Computed values

At the DFT-r2SCAN level, the orthorhombic MoN₂Ti₃(100) surface [Imm2] (slab thickness = 6.2 Å) shows a workfunction of 3.65 eV. According to DFT-PBEsol, a zirconium atom occupying a hafnium lattice site (Zr_{Hf}) in C15 HfZn₂ [Fd3̄m] (substitution level 1/8) has an a of 7.233 Å, an average distance from the dopant site to its 16 nearest neighbors of 3.035 Å and a ΔV_atom/V_atom of 0.322 %. According to DFT-PBE, a (010) thin film of NbSi₄W (film thickness ca. 12 Å, Miller indices {001} in the underlying tetragonal lattice, Al substitution at the outermost Si positions) has a nearest-neighbor distance averaged over all atoms of 2.639 Å, a thickness between the outermost atoms of 10.77 Å and a separation between a replacement atom and the closest atom in the rest of the thin film of 2.674 Å. According to DFT-PBE, the trigonal AlIr₂Si₂(101̄0) surface [P3̄m1] (slab thickness = 3.6 Å) has a workfunction of 4.96 eV. According to HSEsol, the orthorhombic AlCu₂GaO₄(001) surface [Pnnm] (slab thickness = 4.4 Å) has a computed minimum direct band gap of 2.275 eV. According to PET-OMat-S (machine-learned potential), a neutral ruthenium vacancy (V_{Ru}) in rhombohedral PdRuSi₄ [R3̄m] (vs. pure elements, 24 atoms/cell) has an E_f of 1.75 eV. According to DFT-PBE, a neutral Ga-on-Sb antisite (next to 3 Al and 1 Ga) in GaAlSb2 [R3m] (28-atom cell) has a mean outward NN displacement Δr around the defect of -0.162 Å and a maximum host-atom displacement of 0.218 Å. According to DFT-PBE, η-AuSn4 [Ccce] has a density of states within about 0.2 eV of the Fermi energy of 0.449 states/eV per atom. At the rev-vdW-DF2 level, a neutral tantalum interstitial (Taᵢ) in monoclinic NbPdS₆Ta [Cm] (27-site supercell) shows a density of states within about 0.4 eV of the Fermi energy of 0.301 states/eV per atom. At the DFT-PBE level, inverse spinel Mg₂O₄Sn [Imma] shows an a of 6.119 Å, a unit-cell edge length b of 6.289 Å and a c of 8.696 Å. According to DFT (LDA), LaTaO4 [P2/c] has a mean separation ⟨d⟩ between lanthanum and its 8 closest neighbors of 2.468 Å. At the DFT-PBE level, tetragonal SrTiO3 [I4/mcm] shows an a of 5.558 Å, a c of 7.898 Å, a density of 4.996 g/cm^3, a nearest-neighbor distance averaged over all atoms of 2.111 Å and a mean separation ⟨d⟩ between strontium and its 12 closest neighbors of 2.785 Å. Measurements on it find a = 5.51, c = 7.798 Å (tetragonal, below 105 K). Measurements on SrTiO3 (isometric, Pm-3m) find a density of 5.13 g/cm³ (single crystal). At the DFT-PBE level, the (100) surface of InGa2As3 [Imm2] (6.1 Å film) shows a computed energy band gap of 0.49 eV. At the MACE-MPA-0 (machine-learned potential) level, orthorhombic Cd₂SSe [Pmn2₁] shows a mean atomic volume of 28.2 Å³/atom. At the DFT-r2SCAN level, a neutral cobalt antisite on the silicon site (Co_{Si}) in tetragonal CoLaSi [P4/nmm] (24-site supercell) (remark: doubtful: a missing or small moment may come from starting with too little spin, or none) shows a density of states within about 0.4 eV of the Fermi energy of 0.703 states/eV per atom. According to PET-OMat-S (machine-learned potential), the full-Heusler Co₂SnV(110) surface (slab thickness = 8.4 Å) has a surface formation energy of 1.43 J/m².